First-principles data

Within DFT (r2SCAN), cation-anion co-doped m-Hf0.5Zr0.5O2 (P21/c), Nb on 12.5% of cation sites, N on 6.25% of anion sites (relaxed lattice parameters and positions (zero stress), one Hf14Zr14Nb4O60N4 SQS, no configurational averaging) (remark: not checked against measurements) is found to have a mean optical permittivity of 5.15. Within hybrid DFT (HSE06), tetragonal (P42/nmc) HfO2 with Al on 12.5% of the cation sites and compensating vacancies on 3.12% of the O sites, with the dopants filling adjacent cation planes in turn, normal to the polar phase's c axis (stress-free, Hf28Al4O62 cell) (remark: not checked against measurements; the tetragonal cell is distorted, and is tetragonal only on average) is found to have a mean optical permittivity of 4.17. tetragonal (P42/nmc) ZrO2 doped with 3.12 at.% Sn (cation basis) (relaxed lattice parameters and positions (zero stress), one Zr31SnO64 SQS, no configurational averaging) was studied in r2SCAN+rVV10 (remark: not checked against measurements), where its mean optical permittivity equals 5.09. monoclinic (P21/c) Hf0.5Zr0.5O2 with Fe on 6.25% of the cation sites and compensating vacancies on 1.56% of the O sites (stress-free, one quasi-random Hf15Zr15Fe2O63 cell) was studied in DFT (r2SCAN) (remark: not checked against measurements), where its mean optical permittivity equals 4.78. Within DFT (PBEsol), Ta,N-codoped t-HfO2 (P42/nmc) with 3.12% Ta on the cation sublattice and 1.56% N on the anion sublattice (relaxed lattice parameters and positions (zero stress), one Hf31TaO63N SQS, no configurational averaging) (remark: not checked against measurements; the tetragonal cell is distorted, and is tetragonal only on average; the cell is held, and may deform if free) is found to have a mean optical permittivity of 5.17. Within DFT (PBEsol), tetragonal (P42/nmc) Hf0.5Zr0.5O2:Ga with Ga at a cation-site fraction of 12.5% and compensating V_O at an O-site fraction of 3.12% (epitaxially strained to the (111) plane of the polar phase at 0% biaxial strain, in its own lowest-energy orientation, single Hf14Zr14Ga4O62 SQS) (remark: not checked against measurements; the tetragonal cell is distorted, and is tetragonal only on average) is found to have a mean optical permittivity of 5.19. Within DFT (PBEsol), tetragonal (P42/nmc) Hf0.5Zr0.5O2:Zn with Zn at a cation-site fraction of 3.12% and compensating V_O at an O-site fraction of 1.56% (epitaxially strained to the (111) plane of the polar phase at -2% biaxial strain, in its own lowest-energy orientation, single Zr16Hf15ZnO63 SQS) (remark: not checked against measurements; the tetragonal cell is distorted, and is tetragonal only on average) is found to have a mean optical permittivity of 5.22. tetragonal (P42/nmc) HfO2:B with B at a cation-site fraction of 12.5% and compensating V_O at an O-site fraction of 3.12% (relaxed lattice parameters and positions (zero stress), one Hf28B4O62 SQS, no configurational averaging) was studied in DFT (LDA) (remark: not checked against measurements; the tetragonal cell is distorted, and is tetragonal only on average; the cell is held, and may deform if free), where its mean optical permittivity equals 4.95. cation-anion co-doped m-Hf0.5Zr0.5O2 (P21/c), Y on 6.25% of cation sites, F on 3.12% of anion sites (relaxed lattice parameters and positions (zero stress), one Hf15Zr15Y2O62F2 SQS, no configurational averaging) was studied in r2SCAN+rVV10 (remark: not checked against measurements), where its mean optical permittivity equals 4.62. Within DFT (r2SCAN), polar orthorhombic (Pca21) ZrO2 with La on 3.12% of the cation sites and F on 1.56% of the anion sites (relaxed lattice parameters and positions (zero stress), one Zr31LaO63F SQS, no configurational averaging) (remark: not checked against measurements) is found to have a mean optical permittivity of 4.99. Within DFT (r2SCAN), Bi-doped monoclinic ZrO2 (P21/c) with Bi on 18.8% of cation sites and charge-compensating vacancies on 4.69% of O sites (relaxed lattice parameters and positions (zero stress), one Zr26Bi6O61 SQS, no configurational averaging) (remark: not checked against measurements) is found to have a mean optical permittivity of 5.12. tetragonal HfO2 in P42/nmc with Sn at 6.25% of the cation sites and uncompensated O vacancies at 3.12% of the O sites (relaxed lattice parameters and positions (zero stress), one Hf30Sn2O62 SQS, no configurational averaging) was studied in DFT (r2SCAN) (remark: not checked against measurements; the tetragonal cell is distorted, and is tetragonal only on average; the cell is held, and may deform if free), where its mean optical permittivity equals 4.86. Within hybrid DFT (HSE06), tetragonal (P42/nmc) Hf0.75Zr0.25O2 with uncompensated vacancies on 6.25% of the O sites (stress-free, one quasi-random Hf24Zr8O60 cell) (remark: not checked against measurements; the cell is held, and may deform if free) is found to have a mean optical permittivity of 5.35. Within r2SCAN+rVV10, polar orthorhombic (Pca21) Hf0.5Zr0.5O2 with Mn on 3.12% of the cation sites and compensating vacancies on 1.56% of the O sites (stress-free, one quasi-random Zr16Hf15MnO63 cell) (remark: not checked against measurements) is found to have a mean optical permittivity of 4.89. Within r2SCAN+rVV10, polar orthorhombic (Pca21) ZrO2 with Lu on 3.12% of the cation sites and Nb on 3.12% of the cation sites (stress-free, one quasi-random Zr30LuNbO64 cell) (remark: not checked against measurements) is found to have a mean optical permittivity of 5.08. Within hybrid DFT (HSE06), P21/c ZrO2 co-doped with 6.25% Al and 3.12% Ce on the cation sublattice, charge-compensated by vacancies on 1.56% of O sites (relaxed lattice parameters and positions (zero stress), one Zr29Al2CeO63 SQS, no configurational averaging) (remark: not checked against measurements) is found to have a mean optical permittivity of 4.47. Within DFT (LDA), P42/nmc-phase HfO2 with 3.12% La and 3.12% Sc cation substitution, compensated by vacancies on 1.56% of the O sites (relaxed lattice parameters and positions (zero stress), one Hf30LaScO63 SQS, no configurational averaging) (remark: not checked against measurements; the tetragonal cell is distorted, and is tetragonal only on average) is found to have a mean optical permittivity of 5.16. the tetragonal P42/nmc phase of HfO2 with 75% Zr on cation sites, the dopants filling neighbouring cation planes one after another, planes normal to the polar phase's c axis (fully relaxed Zr24Hf8O64 supercell) was studied in hybrid DFT (HSE06) (remark: not checked against measurements), where its mean optical permittivity equals 4.67. Within r2SCAN+rVV10, tetragonal (P42/nmc) Hf0.5Zr0.5O2:Gd with Gd at a cation-site fraction of 12.5% and compensating V_O at an O-site fraction of 3.12% (epitaxially strained to the (001) plane of the polar phase at +2% biaxial strain, in its own lowest-energy orientation, single Hf14Zr14Gd4O62 SQS) (remark: not checked against measurements; the tetragonal cell is distorted, and is tetragonal only on average) is found to have a mean optical permittivity of 4.75. tetragonal HfO2 in P42/nmc with Sn at 3.12% of the cation sites and uncompensated O vacancies at 3.12% of the O sites (relaxed lattice parameters and positions (zero stress), one Hf31SnO62 SQS, no configurational averaging) was studied in DFT (PBEsol) (remark: not checked against measurements; the tetragonal cell is distorted, and is tetragonal only on average; the cell is held, and may deform if free; the atoms moved further after the cell was relaxed, which leaves some stress), where its mean optical permittivity equals 5.43. Within hybrid DFT (HSE06), monoclinic ZrO2, space group P21/c, with Te substituted on 6.25% of the cation sublattice (relaxed lattice parameters and positions (zero stress), one Zr30Te2O64 SQS, no configurational averaging) (remark: not checked against measurements) is found to have a mean optical permittivity of 4.60. tetragonal (P42/nmc) ZrO2:Ba with Ba at a cation-site fraction of 6.25% and compensating V_O at an O-site fraction of 3.12% (epitaxially strained to the (111) plane of the polar phase at 0% biaxial strain, in its own lowest-energy orientation, single Zr30Ba2O62 SQS) was studied in DFT (r2SCAN) (remark: not checked against measurements; the tetragonal cell is distorted, and is tetragonal only on average), where its mean optical permittivity equals 4.99. polar orthorhombic Hf0.5Zr0.5O2 (space group 29) with cation-site Sm at 12.5% and compensating O vacancies on 3.12% of the O sublattice (relaxed lattice parameters and positions (zero stress), one Hf14Zr14Sm4O62 SQS, no configurational averaging) was studied in DFT (r2SCAN) (remark: not checked against measurements; the polar phase is strongly distorted), where its mean optical permittivity equals 4.76. Within DFT (r2SCAN), P42/nmc-phase ZrO2 with 12.5% Gd and 6.25% Ti cation substitution, compensated by vacancies on 3.12% of the O sites (relaxed lattice parameters and positions (zero stress), one Zr26Gd4Ti2O62 SQS, no configurational averaging) (remark: not checked against measurements; the tetragonal cell is distorted, and is tetragonal only on average; the cell is held, and may deform if free) is found to have a mean optical permittivity of 5.02. Within DFT (PBEsol), monoclinic HfO2, space group P21/c, with C substituted on 6.25% of the cation sublattice (relaxed lattice parameters and positions (zero stress), one Hf30C2O64 SQS, no configurational averaging) (remark: not checked against measurements) is found to have a mean optical permittivity of 4.78. Within DFT (LDA), tetragonal (P42/nmc) Hf0.5Zr0.5O2:La with La at a cation-site fraction of 18.8% and compensating V_O at an O-site fraction of 4.69% (relaxed lattice parameters and positions (zero stress), one Hf13Zr13La6O61 SQS, no configurational averaging) (remark: not checked against measurements; the tetragonal cell is distorted, and is tetragonal only on average; nearer to cubic than to tetragonal) is found to have a mean optical permittivity of 5.24. tetragonal (P42/nmc) ZrO2:Y with Y at a cation-site fraction of 6.25% and compensating V_O at an O-site fraction of 1.56% (epitaxially strained to the (001) plane of the polar phase at 0% biaxial strain, in its own lowest-energy orientation, single Zr30Y2O63 SQS) was studied in DFT (r2SCAN) (remark: not checked against measurements), where its mean optical permittivity equals 4.97. Within hybrid DFT (HSE06), Sc,F-codoped t-Hf0.5Zr0.5O2 (P42/nmc) with 6.25% Sc on the cation sublattice and 3.12% F on the anion sublattice (relaxed lattice parameters and positions (zero stress), one Hf15Zr15Sc2O62F2 SQS, no configurational averaging) (remark: not checked against measurements; the cell is held, and may deform if free) is found to have a mean optical permittivity of 4.51. Within hybrid DFT (HSE06), P21/c ZrO2 with 6.25% of the cations replaced by Si and 6.25% by Ti (relaxed lattice parameters and positions (zero stress), one Zr28Si2Ti2O64 SQS, no configurational averaging) (remark: not checked against measurements; the monoclinic phase is strongly distorted) is found to have a mean optical permittivity of 4.50. Within DFT (r2SCAN), tetragonal (P42/nmc) ZrO2:Lu with Lu at a cation-site fraction of 12.5% and compensating V_O at an O-site fraction of 3.12% (relaxed lattice parameters and positions (zero stress), one Zr28Lu4O62 SQS, no configurational averaging) (remark: not checked against measurements) is found to have a mean optical permittivity of 4.94. tetragonal (P42/nmc) HfO2 (clamped to the polar phase's (001) plane at -3% biaxial strain, in its own lowest orientation) was studied in DFT (PBEsol) (remark: not checked against measurements), where its mean optical permittivity equals 5.18. Within r2SCAN+rVV10, monoclinic (P21/c) HfO2 with Lu on 6.25% of the cation sites and Ta on 6.25% of the cation sites (stress-free, one quasi-random Hf28Lu2Ta2O64 cell) (remark: not checked against measurements) is found to have a mean optical permittivity of 4.62.